First-principles data

amorphous Si40Y28Al22B10 oxynitride with 15% N | r2SCAN+rVV10 (remark: a learned potential made the glass) | density: 3.453 g/cm³ | Young's modulus E: 99.3 GPa | avg. CN of cations: 4.68 | bond length averaged over all bonds: 1.948 angstrom | formation energy relative to the pure elements: -2.93 eV/atom
amorphous indium-arsenic-tellurium-selenium (11 at.% In, 23 at.% As, 39 at.% Te and 27 at.% Se) | r2SCAN+rVV10 (remark: a learned potential made the glass) | density: 5.307 g/cm³ | Young's modulus E: 21.0 GPa | average coordination number: 2.74 | bond length averaged over all bonds: 2.661 angstrom | formation energy relative to the pure elements: -0.0897 eV/atom
amorphous Si61B28Al11 oxide | r2SCAN meta-GGA (remark: a learned potential made the glass) | ε(0): 4.32
amorphous germanium-tellurium-sulfur (32 at.% Ge, 20 at.% Te and 48 at.% S) | r2SCAN with HSE06's shift (remark: a learned potential made the glass) | n(1550 nm): 2.618
amorphous La43Ti38Ba19 oxide | r2SCAN+rVV10 (remark: a learned potential made the glass) | density: 5.248 g/cm³ | Young's modulus E: 71.5 GPa | avg. CN of cations: 6.33 | bond length averaged over all bonds: 2.383 angstrom | formation energy relative to the pure elements: -3.52 eV/atom
a-Si34B1.8O51.4N12.8 | r2SCAN with HSE06's shift (remark: a learned potential made the glass) | calculated Tauc-plot optical bandgap: 5.91 eV | n(633 nm): 1.547
a-GeTe2Se2 | r2SCAN with HSE06's shift (remark: a learned potential made the glass; this method failed a lab check: Tauc gap, between like materials) | calculated Tauc-plot optical bandgap: 0.962 eV
amorphous Ge9Te82Se9 | r2SCAN with HSE06's shift (remark: a learned potential made the glass; this method failed a lab check: Tauc gap, between like materials) | calculated Tauc-plot optical bandgap: 0.676 eV
amorphous iron-cobalt-zirconium-boron alloy (45 at.% Fe, 30 at.% Co, 15 at.% Zr and 10 at.% B) | r2SCAN meta-GGA (remark: a learned potential made the glass) | density: 7.605 g/cm³ | average coordination number: 12.2 | bond length averaged over all bonds: 2.615 angstrom | formation energy relative to the pure elements: -0.0203 eV/atom
amorphous germanium-phosphorus-tellurium-selenium (20 at.% Ge, 10 at.% P, 18 at.% Te and 52 at.% Se) | r2SCAN with HSE06's shift (remark: a learned potential made the glass; this method failed a lab check: Tauc gap, between like materials) | calculated Tauc-plot optical bandgap: 1.23 eV
a-Si0.337C0.663:H (5 at.% H, mass density 2.841 g cm⁻³) | r2SCAN+rVV10 (remark: a learned potential made the glass) | Young's modulus E: 307 GPa | bond length averaged over all bonds: 1.795 angstrom | formation energy relative to the pure elements: 0.398 eV/atom | pressure: 0.75 GPa
a-Ta15.7Ti11.9Bi3.8O68.7 | r2SCAN meta-GGA (remark: a learned potential made the glass) | ε(0): 24.4
amorphous Sb38Ge25Te37 | r2SCAN with HSE06's shift (remark: a learned potential made the glass; this method failed a lab check: Tauc gap, between like materials) | calculated Tauc-plot optical bandgap: 0.405 eV
amorphous Sb50As12S22Se16 | r2SCAN with HSE06's shift (remark: a learned potential made the glass) | n(1550 nm): 4.342
amorphous silicon-tellurium (21 at.% Si and 79 at.% Te) | r2SCAN+rVV10 (remark: a learned potential made the glass) | density: 4.901 g/cm³ | Young's modulus E: 17.5 GPa | average coordination number: 2.50 | bond length averaged over all bonds: 2.633 angstrom | formation energy relative to the pure elements: 0.0474 eV/atom
amorphous cobalt-boron alloy (86 at.% Co and 14 at.% B) | r2SCAN meta-GGA (remark: a learned potential made the glass) | density: 8.555 g/cm³ | average coordination number: 12.3 | bond length averaged over all bonds: 2.433 angstrom | formation energy relative to the pure elements: 0.0678 eV/atom
a-Al15.8Si14Ge6.1O64 | r2SCAN with HSE06's shift (remark: a learned potential made the glass) | calculated Tauc-plot optical bandgap: 5.03 eV | n(633 nm): 1.595
amorphous C85B15 at 3.274 g/cm³ | r2SCAN+rVV10 (remark: a learned potential made the glass) | Young's modulus E: 771 GPa | average coordination number: 3.93 | bond length averaged over all bonds: 1.541 angstrom | formation energy relative to the pure elements: 0.573 eV/atom | pressure: 26 GPa
a-Zn26.2Ga19O54.8 | r2SCAN+rVV10 (remark: a learned potential made the glass) | density: 5.330 g/cm³ | Young's modulus E: 91.9 GPa | avg. CN of cations: 4.32 | bond length averaged over all bonds: 1.943 angstrom | formation energy relative to the pure elements: -1.76 eV/atom
amorphous silver-antimony-selenium (7 at.% Ag, 43 at.% Sb and 50 at.% Se) | r2SCAN with HSE06's shift (remark: a learned potential made the glass) | n(1550 nm): 3.793
a-Si23.3B8.6Na5.6O62.4 | r2SCAN+rVV10 (remark: a learned potential made the glass) | density: 2.197 g/cm³ | Young's modulus E: 38.3 GPa | avg. CN of cations: 3.93 | bond length averaged over all bonds: 1.726 angstrom | formation energy relative to the pure elements: -2.81 eV/atom
a-Si22.1B13.5O64.4 | r2SCAN meta-GGA (remark: a learned potential made the glass) | ε(0): 3.65
amorphous antimony-selenium-sulfur (38 at.% Sb, 12 at.% Se and 50 at.% S) | r2SCAN meta-GGA (remark: a learned potential made the glass) | ε(0): 19.2
a-Pb20.6Bi6.2Si4.1Te10.3O58.8 | r2SCAN with HSE06's shift (remark: a learned potential made the glass) | calculated Tauc-plot optical bandgap: 3.22 eV | n(633 nm): 2.217